Computed values

According to r2SCAN+rVV10, the band of the Hf-Cl stretch of Cl bonded to Hf (the higher in wavenumber of 2 such; one mode per cell) at the reacting site after the step Ge-O-H* + HfCl4 → Ge-O-HfCl3* + HCl (earlier: GeCl4 binds at O-H and loses Cl as HCl, then H2O replaces the grafted group's Cl with OH, releasing HCl (three times)) on SiO2(101) (α-cristobalite, 4.9 single silanols/nm²) (cell area 1.6 nm²) (remark: the product may have lower forms) has a d_avg of the bonds involved in the stretching mode of 2.306 angstrom and a Cartesian interatomic force constant along the bond of 15.9 eV/Å².